Calculated properties

[HISS+SOC] Nb-Sn-Pb compound Nb₂Sn₃Pb (Fdd2, orthorhombic): theoretical band gap = 0.00 eV
[HSE06] cesium hexafluorosilicate (Fm-3m, cubic), in the unit cell of Cs₂GeF₆: theoretical band gap = 9.17 eV